compound & symmetry & case & functional & result \\
\hline
RaPbCl6 & R-3 & - & DFT-HSE06 & calculated density 4.614 g/cm³; mean nearest-neighbor separation 2.638 Å; lattice parameter a 9.672 Å; c-axis lattice parameter 8.609 Å; Pb-site bond length averaged over the 6 nearest neighbours 2.529 Å \\
orthorhombic SnGaCl₅ & Immm & - & DFT-r2SCAN & calculated density 3.100 g/cm³; mean nearest-neighbor separation 2.409 Å; lattice parameter a 4.856 Å; b 7.999 Å; c-axis lattice parameter 10.09 Å; mean distance between the Cl site and its first-shell neighbors 2.375 Å \\
BeNaAgSiSe4 & C2 & - & DFT-HSE06 & calculated density 4.357 g/cm³; mean nearest-neighbor separation 2.355 Å; lattice parameter a 8.668 Å; b 28.74 Å; c-axis lattice parameter 6.185 Å; β (conventional cell) 134.1 ° \\
Ba3NaTa4Ir4 & I4mm & - & DFT-r2SCAN & calculated density 10.05 g/cm³; mean nearest-neighbor separation 2.883 Å; lattice parameter a 6.389 Å; c-axis lattice parameter 15.60 Å; Na-site bond length averaged over the 14 nearest neighbours 3.648 Å \\
cubic Ni₂CuPb & Fm3̄m & - & DFT-r2SCAN & calculated density 11.74 g/cm³; mean nearest-neighbor separation 2.612 Å; lattice parameter a 6.033 Å; Pb-site bond length averaged over the 8 nearest neighbours 2.612 Å \\
Sc6TeO4 & C2/m & - & DFT-r2SCAN & calculated density 4.757 g/cm³; mean nearest-neighbor separation 2.279 Å; lattice parameter a 5.592 Å; b 10.68 Å; c-axis lattice parameter 5.650 Å; β (conventional cell) 107.4 ° \\
hexagonal ScTa₅ & P6̄2m & pressurized to 1 GPa & DFT-r2SCAN & calculated density 13.81 g/cm³; mean nearest-neighbor separation 2.927 Å; minimum distance from Ta to any other atom 2.878 Å \\
hexagonal RuAl₃ & P6₃/mmc & - & DFT-r2SCAN & calculated density 4.965 g/cm³; mean nearest-neighbor separation 2.520 Å; lattice parameter a 4.207 Å; c-axis lattice parameter 7.945 Å; Ru-site bond length averaged over the 11 nearest neighbours 2.656 Å \\
tetragonal Fe₃CoPd₄ & P4/mmm & - & DFT-PBEsol & calculated density 10.38 g/cm³; mean nearest-neighbor separation 2.632 Å; lattice parameter a 2.652 Å; c-axis lattice parameter 14.84 Å; Pd-site bond length averaged over the 12 nearest neighbours 2.642 Å \\
tetragonal YInOS₂ & P4/nmm & - & DFT-r2SCAN & calculated density 4.886 g/cm³; mean nearest-neighbor separation 2.362 Å; lattice parameter a 3.867 Å; c-axis lattice parameter 12.90 Å; mean distance between the S site and its first-shell neighbors 2.664 Å \\
tetragonal Au₃BiSe₄ & I4̄2m & - & DFT-r2SCAN & calculated density 8.371 g/cm³; mean nearest-neighbor separation 2.594 Å; lattice parameter a 6.076 Å; c-axis lattice parameter 11.99 Å; Au-site bond length averaged over the 4 nearest neighbours 2.567 Å \\
orthorhombic Fe₅Zn & Cmmm & - & DFT-r2SCAN & calculated density 7.983 g/cm³; mean nearest-neighbor separation 2.475 Å; lattice parameter a 4.027 Å; b 12.03 Å; c-axis lattice parameter 2.959 Å; Zn-site bond length averaged over the 14 nearest neighbours 2.668 Å \\